First-principles data

r2SCAN+rVV10 run on SnGe8As (space group P-3m1, No. 164) finished: atomic volume = 24 Å³/atom
r²SCAN run on TlAg2Zn2(AsO4)3 (space group I41/acd, No. 142) finished: atomic volume = 12 Å³/atom
r²SCAN run on Li5Mn6O16 (space group R32) finished: atomic volume = 10 Å³/atom
r²SCAN run on V4Cd2C3 (space group R-3m, No. 166), non-spin-polarized finished: atomic volume = 12 Å³/atom
r2SCAN+rVV10 run on BaZnAs2 (space group Pnma, No. 62) finished: atomic volume = 25 Å³/atom
r²SCAN run on Ti25W5N29 (space group P4/m, No. 83) finished: atomic volume = 10 Å³/atom
HSE06 run on AgAlSnSe4 (space group I-4, No. 82) finished: atomic volume = 28 Å³/atom
r2SCAN+rVV10 run on Cs2HgBe11NiHf12Te12 (space group P1) finished: atomic volume = 24 Å³/atom
r2SCAN+U run on KCa6O6(O2) (space group P4/nmm, No. 129) finished: atomic volume = 14 Å³/atom
r²SCAN run on Cu2CdTiS4 (space group I-4, No. 82) finished: atomic volume = 20 Å³/atom
r2SCAN+rVV10 run on K8Hg2In5VTe16 (space group Cmm2, No. 35) finished: atomic volume = 33 Å³/atom
r²SCAN run on CaPt2Sn (space group Cmcm, No. 63) finished: atomic volume = 20 Å³/atom
r2SCAN+rVV10 run on Sr4MgTe5 (space group R-3m, No. 166) finished: atomic volume = 35 Å³/atom
r2SCAN+rVV10 run on NH4TlGe2Cl6 (space group P21, No. 4) finished: atomic volume = 21 Å³/atom
r2SCAN+rVV10 run on Ni2Pd4AgAu3 (space group P4mm, No. 99) finished: atomic volume = 15 Å³/atom
r2SCAN+rVV10 run on CsAl3Sb2Te2 (space group C2/c, No. 15) finished: atomic volume = 34 Å³/atom